Calculated properties

trigonal ordered In₀.₅Ga₀.₅N in P3m1, no. 156 (-1% biaxial strain in the (0001) plane) was studied in GFN1-xTB (tight binding), where its E(ε) − E(0) equals 1.451 meV per atom and its avg. in-plane stress (+ = tension) equals -1.626 GPa.
Within DFT (PBEsol), orthorhombic Sn₃Si₃C₂Ge₄ in Pmm2, no. 25 is found to have a formation energy from the elements of 0.39 eV/atom.